PBE0-D3(BJ) predicts that the gas-phase reaction WO2Et2 → WO2Et + Et has a reaction enthalpy for bond cleavage at 298 K of 302.1 kJ/mol and a ΔS of reaction at T = 298 K and p = 1 bar of 180 J/(mol K).

rev-vdW-DF2 on r2SCAN+rVV10 geometries predicts that one Rh atom on free-standing monolayer 1H-MoS2 with two S vacancies, one in each face and as close as they can be, at 6% biaxial tension (remark: the same calculation in r2SCAN+rVV10 missed its lab check) has a binding energy at the most stable site, relative to the free atom (positive = bound) of 6.46 eV, an energy at the top of the pass-through barrier, relative to the atom far from the sheet of -6.16 eV, an energy of the most strongly bound site measured from the adatom state on the pristine sheet of -2.72 eV and a saddle-point energy for permeation through the sheet, relative to an adatom on the pristine sheet of -2.41 eV.